Computed values

VTaCu6Te8 in P-4m2, neutral Ta on the Te site (next to 3 Cu and 1 Ta), relative to the pure elements, supercell of 32 atoms by DFT (r2SCAN) (remark: doubtful: it includes the strain energy of another functional's geometry) => formation enthalpy 5.17 eV
Cu2Pt7Ba3 in R-3m, neutral Cu vacancy, relative to the pure elements, supercell of 36 atoms by r2SCAN+SOC (remark: doubtful: it includes the strain energy of another functional's geometry) => formation enthalpy 0.80 eV
NiSc7Cl12 in R-3, neutral Sc vacancy (next to 5 Cl and 1 Ni), relative to the pure elements, supercell of 40 atoms by DFT (PBEsol) => formation enthalpy 2.15 eV
MoW2N3 in P1, neutral W vacancy (site 3 of 3), relative to the pure elements, supercell of 36 atoms by r2SCAN+SOC (remark: doubtful: it includes the strain energy of another functional's geometry) => formation enthalpy -2.27 eV
ZrNi4Ga in F-43m, neutral Ga vacancy, 24-atom cell, from the pure elements by SevenNet-0 (machine-learned potential) => formation enthalpy 1.93 eV
Zr3N2S in P6_3/mmc, neutral S vacancy, relative to the pure elements, supercell of 48 atoms by DFT (r2SCAN) => formation enthalpy 4.13 eV
Zn2Cu7 in P-62m, neutral Cu vacancy (12-fold site), 27-atom supercell, Zn-rich conditions by SevenNet-l3i5 (machine-learned potential) => formation enthalpy 0.69 eV
YAsTe in P4/nmm, neutral Te vacancy, relative to the pure elements, supercell of 48 atoms by vdW-DF3-opt2 (remark: doubtful: it includes the strain energy of another functional's geometry) => formation enthalpy 1.84 eV
InAlS3 in C2/m, neutral Al-on-In antisite, 30-atom cell, from the pure elements by r2SCAN+D3(BJ) => formation enthalpy -0.97 eV
Cd2MgS3 in Cm, neutral Cd vacancy (site 2 of 4), relative to the pure elements, supercell of 36 atoms by DFT (r2SCAN) => formation enthalpy 4.74 eV
La2SbTe3 in P4/nmm, neutral Te vacancy (site 3 of 3), relative to the pure elements, supercell of 24 atoms by SG4 (remark: doubtful) => formation enthalpy 2.97 eV
Rb2Po3 in Cc, neutral Rb vacancy (site 1 of 2), 30-atom supercell, Rb-rich conditions by PET-MAD-S 1.6+D3(BJ) (machine-learned potential) => formation enthalpy 2.60 eV